Simulation summary

With r²SCAN+rVV10, we obtain for Au3Rb3Sb2 [#166] a me* (DOS) of 0.40 mₑ, an effective density of states in the conduction band at 300 K of 6.4e+18 cm⁻³, an energy separation between the two lowest conduction bands of 0.63 eV, a hole effective mass mh* of 0.55 mₑ, a hole DOS effective mass of 2.8 mₑ and a NV (300 K) of 1.2e+20 cm⁻³.